Simulation summary

## Pt2PdCo (P4/mmm), (102) facet
RPBE results
remark: on (102), next to Co and Pt, at a higher saddle than the lowest, with the bond at 1.78 Å
RPBE transition-state energy for O2 dissociation: -0.12 eV